First-principles data

| Crystal | Space group | Case | experiment | Method | Result |
|---|---|---|---|---|---|
| MgHgO2 | R-3m | - | - | r²SCAN | electronic permittivity by r2SCAN 4.84 |
| LaAg₂Al₃ | P6/mmm | - | - | r²SCAN | bulk modulus 90 GPa |
| stannite Cu₂ZnSiTe₄ | I-42m | - | band gap = 1.47 eV (tetragonal) | mBJ | theoretical band gap in mBJ 0.70 eV |
| chromium diselenide | P-3m1 | - | - | r2SCAN+rVV10 | density 5.74 g/cm³; energy above competing phases 43 meV/atom; cohesive energy 3.70 eV/atom; states at Fermi level 0.49 per eV per atom |
| Mg₃SnO | Pm-3m | - | - | Boltzmann equation in r2SCAN | share of the lattice thermal conductivity that is tunnelling between modes at 300 K by the Boltzmann equation in r2SCAN 9.42 %; mean width of the phonons, as a share of their frequency, in r2SCAN at 300 K 3.6 % |
| NiSi₃P₄ | I-42m | - | - | r2SCAN+rVV10 | bulk modulus 118 GPa |
| LaZr₉O₂₀ | P1 | - | - | r²SCAN | shear modulus 74 GPa; Young's modulus 197 GPa |
| Hf₉Re₄As | P6₃/mmc | (11-20) face | - | r²SCAN | surface energy 2.14 J/m² |
| pseudobrookite cobalt dititanate | - | - | - | r2SCAN+U | free path beyond which half of the heat is carried at 300 K by the Boltzmann equation in r2SCAN+U 56.6 nm; share of the heat-carrying phonons' scattering that is by four-phonon collisions at 300 K by the Boltzmann equation in r2SCAN+U 8.0 % |
| Al12Si | Im-3 | - | - | anisotropic Eliashberg theory in r2SCAN | superconducting temperature by anisotropic Eliashberg theory in r2SCAN, with any correction for spin-orbit coupling 1.9 K |
| ordered CuIn₀.₅Ga₀.₅Te₂ | I-4 | - | - | r²SCAN | lattice thermal conductivity along a at 300 K by the Boltzmann equation in r2SCAN 7.93 W/(m K); lattice thermal conductivity along b at 300 K by the Boltzmann equation in r2SCAN 7.93 W/(m K); lattice thermal conductivity along c at 300 K by the Boltzmann equation in r2SCAN 7.68 W/(m K); free path beyond which half of the heat is carried at 300 K by the Boltzmann equation in r2SCAN 140.7 nm; mean lattice thermal conductivity with one isotope of each element at 300 K by the Boltzmann equation in r2SCAN 7.96 W/(m K); share of the heat-carrying phonons' scattering that is by four-phonon collisions at 300 K by the Boltzmann equation in r2SCAN 14.7 % |
| ScInTe₃ | Cmc2₁ | start: r²SCAN | - | GW (G₀W₀@r2SCAN) | theoretical band gap 1.48 eV |
| ordered In₀.₇₅Al₀.₂₅Sb | P-43m | - | - | r2SCAN+rVV10 | theoretical band gap 0.59 eV |
| Cu2CdSnSeS3 | Cm | - | - | HSE | lattice thermal conductivity along a at 300 K by the Boltzmann equation in HSE06 5.87 W/(m K); lattice thermal conductivity along b at 300 K by the Boltzmann equation in HSE06 5.39 W/(m K); lattice thermal conductivity along c at 300 K by the Boltzmann equation in HSE06 5.28 W/(m K); free path beyond which half of the heat is carried at 300 K by the Boltzmann equation in HSE06 193.5 nm; mean lattice thermal conductivity with one isotope of each element at 300 K by the Boltzmann equation in HSE06 5.46 W/(m K); share of the heat-carrying phonons' scattering that is by four-phonon collisions at 300 K by the Boltzmann equation in HSE06 18.6 % |
| Ce₂O₂(CN₂) | P-3m1 | - | - | r²SCAN | energy of formation -2.28 eV per atom |
| Ba₆HfO₈ | Fm-3m | - | - | PBE0 | theoretical least direct gap 4.57 eV; density 6.05 g/cm³; energy above competing phases 52 meV/atom |
| HgTa2O6 | Pbcn | temperature: 300, mass of: Hg, mass: 65.4 | - | Boltzmann equation in the hybrid HSE06, with Hg's mass set to 65.4 | mean lattice thermal conductivity at 300 K by the Boltzmann equation in HSE06, with one element's mass changed 2.97 W/(m K); lattice thermal conductivity in its best direction at 300 K by the Boltzmann equation in HSE06, with one element's mass changed 3.41 W/(m K); lattice thermal conductivity in its worst direction at 300 K by the Boltzmann equation in HSE06, with one element's mass changed 2.39 W/(m K); ratio of the best direction's lattice thermal conductivity to the worst's at 300 K by the Boltzmann equation in HSE06, with one element's mass changed 1.42; mean lattice thermal conductivity with one isotope of each element at 300 K by the Boltzmann equation in HSE06, with one element's mass changed 2.99 W/(m K); mean width of the phonons, as a share of their frequency, at 300 K by the Boltzmann equation in HSE06, with one element's mass changed 3.45 % |
| Bi4O7 | P-1 | - | - | r²SCAN | theoretical Kane energy of the transition across the least direct gap 0.07 eV |
| PbTi₃O₇ | P2₁/m | (1 0 1) face | - | r²SCAN | surface energy 0.72 J/m² |
| CsMgGaF6 | Imma | - | - | r2SCAN+rVV10 | shear modulus 39 GPa; Young's modulus 98 GPa |
| Y2SiTe | R-3m | - | - | the Boltzmann equation for a metal (on r2SCAN's electron-phonon coupling, with PBEsol's spin-orbit correction) | mean free path of electrons at 300 K in r2SCAN, with any correction for spin-orbit coupling 25.2 nm; phonon-limited resistivity at 300 K in r2SCAN, with any correction for spin-orbit coupling 33.78 μΩ cm; Drude lifetime of the electrons at 300 K 46.1 fs; ratio of the highest to the lowest resistivity by direction in r2SCAN, with any correction for spin-orbit coupling 1.23; phonon-limited resistivity at 300 K along the best direction in r2SCAN, with any correction for spin-orbit coupling 31.70 μΩ cm |
| Hf4AlSi | I422 | (321) surface | - | r2SCAN+rVV10 | surface energy 2.52 J/m² |
| EuGe2-type CaSi2 | P-3m1 | (01-11) surface | - | r2SCAN+rVV10 | surface energy 0.82 J/m² |
| La₂Si₃O₉ | P6₃/m | - | - | HSE | theoretical band gap 6.09 eV |